DFT results

formula	case	method	remark	barrier height from the separately adsorbed reactants [eV]
Rh(cod)(Cp)* + O* → Rh(cyclo-CH2CH2CHCHCH2CHCHCH)(Cp)* + OH* step on Rh(100)	cod: 1,5-cyclooctadiene	r2SCAN+rVV10//rev-vdW-DF2	the same calculation in rev-vdW-DF2 missed its lab check; a lower path, on which other bonds change too, may exist	1.69